optB88-vdW run on zinc-blende SiGe (F-43m), (110) surface, 11.8 Å film, hydrogen-capped finished: ionization potential (IP) = 4.76 eV
DFT-LDA run on Pb2 S1 Se2 Sn1(11-20) slab (P3m1), 8.6 Å thick film finished: ionization potential (IP) = 4.85 eV